Calculated properties

[Boltzmann equation in PET-OMat, on a structure that the potential relaxed and DFT didn't] Bi2UO6 (bismuth uranate) (space group #164), temperature: 300: fractional contribution of the wave-like channel to κ_ph at T = 300 K from the BTE using a machine-learning potential (MLP) = 18 %, four-phonon scattering fraction for heat-carrying phonons at 300 K (BTE, MLIP) = 9 %, mean free path above which phonons carry half of the heat at 300 K (Boltzmann transport, machine-learned potential) = 10.8 nm